Computed values

Formula & Space group & System & Method & ΔE$_{sub}$ [eV] \\
\hline
Ga$_{4}$CuPt$_{3}$Ca$_{2}$ & P$\bar{4}$m2 & lanthanum-on-calcium substitution, 1 out of 8 & r²SCAN & -0.60 \\